| Formula | Case | Method | Remark | Adsorption energy, defined as E(adsorbate/surface) − E(surface) − E(free adsorbate) [eV] |
|---|---|---|---|---|
| Hf(NMe2)4 adsorbed on 4H-SiC(0001), with one OH on each top Si atom | coverage 1.02 per nm², intact | HSE06-D3//r2SCAN+rVV10 | not checked against measurements; an idealized termination; at best metastable, as a reacted form is lower in r2SCAN+rVV10 | -0.85 |